r2SCAN run on Ca2PbHfSi2O10 (P-1), neutral O vacancy, O-rich finished: E_f = 2.1 eV
HSE06 run on calcite-type aluminum orthoborate finished: calculated energy gap = 8.0 eV
r2SCAN run on LuCoGeO5 (Pbam) finished: cell volume per atom = 10 Å^3/atom
r2SCAN run on lithium calcium cobalt oxide LiCa3CoO6 (#167) finished: energy gain of the FM state over the most stable alternative spin configuration = 4 meV per magnetic atom
r2SCAN run on BaHf6Ta2Sb4S24 (P-1) finished: total magnetic moment per atom = 0.0 μB/atom
r2SCAN run on molybdenum zinc silicide Mo3ZnSi5 (#43) finished: total magnetic moment per atom = 0.0 μB/atom
r2SCAN run on silver vanadium selenide Ag3VSe4 (#215) finished: total magnetic moment per atom = 0.0 μB/atom
r2SCAN+U run on Ba4Cu3O6(SeO3) (#160) finished: calculated density = 6.19 g/cm3, decomposition energy (negative if stable) = 98 meV per atom